Computed values

Calculations on SnO (space group P63mc) with rev-vdW-DF2 yield an energy relative to the Cmc21 structure of 304.3 meV/atom.